formula & system & functional & remark & Si–Cl bond length [Å] & bond length d(Si-Si) [Å] & minimum Si–N bond distance to the substrate [Å] & max. Si-N bond length (adsorbate-substrate) [Å] & vertical offset Δz from the highest non-H atom of the pre-adsorption surface [Å] \\
\hline
beta-Si$_{3}$N$_{4}$ (0001) (clean surface) & Si atom (in Cl4Si2; bonded to Cl and Si, and to 3 N of the surface) of reacted Si2Cl6 (split into Cl4Si2 (on N and Si) and 2 × Cl (on Si)), areal coverage of 0.67 per square nanometer & r2SCAN+rVV10 & the surface is metastable, as it has a lower form; other products may be lower & 2.22 & 2.34 & 1.81 & 2.05 & 0.3 \\